Calculated properties

Calculations on the reaction Mo(CO)6 → MoC6O6(NH2)* (in which the surface's Si-N bond parts, with what it took from the surface in brackets) at a full inhibitor layer of trichloro(propyl)silane (bound by Si(nPr)Cl3 + H* → SiC3H7Cl2* + HCl; 2.6 per nm²) on amorphous Si3N4 with 4.3 NH2 and 4.3 NH per nm² (1.16 nm² cell) with r2SCAN+rVV10 (remark: an unconfirmed saddle; one patch of a glass that a learned potential made; the slab has a lower form) yield a dTS(O–Si), reacting atoms of 2.08 Å, a dTS(C–N), reacting atoms of 1.49 Å and a dTS(Si–N), reacting atoms of 2.09 Å.